corundum-type Mg₄O₉Ta₂, (101̄0) facet, outermost layer Mg₂O₂, subsurface O, from the bulk band edges by r2SCAN meta-GGA -> ionization potential 6.38 eV
Ge(SeO3)2 in P21/c, N on O's site, site 4e at 0.28 0.16 0.98, in the growth that favours it most by r2SCAN with HSE06 band edges -> E_form at the VBM (q = 0) 4.21 eV, E_form at the VBM (q = -1) 6.74 eV
marcasite FeTe₂, Fe_Te–Te_Fe double antisite, charge: 0 by r2SCAN meta-GGA -> total energy change on exchanging the positions of two nearby atoms 5.85 eV
MoPt₂ in Immm, No. 71, (110) facet, outermost layer MoPt₂, subsurface MoPt₂ by r2SCAN meta-GGA -> out-of-plane displacement of outer molybdenum atoms (positive away from the slab centre) -0.11 Å, out-of-plane displacement of outer platinum atoms (positive away from the slab centre) 0.00 Å
As₂Fe₂H₂O₁₀Zn in P2₁/c, No. 14, (010) facet, outermost layer O, subsurface FeAsO₃H, from the bulk band edges by HSE06 hybrid DFT -> EA 5.11 eV
Al₂CaO₄ in P2₁/m, No. 11, Vac_Ca defect, optimal growth conditions for forming the defect by r2SCAN with HSE06 band edges -> defect formation energy E^f for a mid-gap Fermi level -0.24 eV
V2Se9 in C2/c, (11-1) surface, ending in Se over Se and Se by r2SCAN+rVV10 -> out-of-plane displacement of outer selenium atoms (positive away from the slab centre) 0.01 Å
HfNZr₃ in Pmn2₁, No. 31, (010) facet, outermost layer HfZr, subsurface 2 Zr by r2SCAN meta-GGA -> vacuum work function 3.48 eV
GaRh₄Zn₂Zr in P4/mmm, No. 123, (101) facet, outermost layer a half-occupied layer of Zn, subsurface Rh by r2SCAN meta-GGA -> directionally averaged tensile surface stress 1.5 N/m
cubic K3Sb in Fm-3m, self-trapped electron by r2SCAN+rVV10 (remark: no self-trapped carrier was found) -> polaron self-trapping energy 0.00 eV
F₅RhZn in C2/c, No. 15, O_F defect, Wyckoff 4e, x = 0, y = 0.12, z = 0.25 by r2SCAN with HSE06 band edges (remark: further charges may be stable) -> number of singly occupied orbitals in the 0 charge state 1, number of singly occupied orbitals in the -1 charge state 0.00
Ca₂GaScTe₅ in Cmc2₁, No. 36, (100) facet, outermost layer Ca2GaScTe5, subsurface Ca2GaScTe5, from the bulk band edges by r2SCAN+rVV10 -> EA 4.03 eV
MgHgZn2Se4 in I-42m, Hg vacancy, in the growth that favours it most by r2SCAN+rVV10 with HSE06 band edges (remark: further charges may be stable) -> E_form at the VBM (q = +2) 1.62 eV, E_form at the VBM (q = 0) 2.33 eV, E_form at the VBM (q = -1) 2.53 eV, E_form at the VBM (q = -2) 3.57 eV
LaRh₀.₇₅Sc₀.₂₅O₃ in Pnma, No. 62, statistically disordered mixed crystal by r2SCAN meta-GGA -> average nearest-neighbor distance d(Sc–O) 2.08 Å, average nearest-neighbor distance d(Rh–O) 2.06 Å
Er3FeSi3 in C2/m, (20-1) surface, ending in Er over Er2Si by r2SCAN meta-GGA -> directionally averaged tensile surface stress 1.0 N/m
B2 YRh in Pm-3m, (100) surface, ending in half a plane of Y over Rh by r2SCAN meta-GGA -> out-of-plane displacement of outer yttrium atoms (positive away from the slab centre) -0.26 Å